DFT results

r2SCAN+rVV10//rev-vdW-DF2 run on reaction chd* → cyclo[CH2CHCHCHCHCH]* + H* on Mo(110) precovered with 5.3 Br per nm², 1.12 nm² cell, chd: 1,3-cyclohexadiene (remark: the same calculation in rev-vdW-DF2 missed its lab check on clean surfaces' barriers; the layer rearranges into a higher form than its reference, and a lower one may exist) finished: reaction barrier measured from the adsorbed reactant = 0.25 eV, change in apparent activation energy relative to the clean surface, both measured from the gas phase = 1.35 eV